Computed values

(101)-oriented TiNb2Ga4 surface [I4/mmm], film 4.2 angstroms in thickness | HSE06 | computed electronic band gap: 0.00 eV
MgHfPt2SbAs [Fdd2] | optB88-vdW (remark: doubtful: it includes the strain energy of another functional's geometry) | ΔEf: -0.75 eV atom⁻¹
MgVO3 [Cmcm] | PBEsol | isotropic shear modulus μ (Hill approximation): 34.61 GPa | VRH-averaged elastic modulus E: 94.40 GPa | maximum local spin moment: 0.754 μB | ν (Hill average): 0.364
Nb5Rh [P2/m] | PBEsol | θD from the mean sound velocity: 346.0 K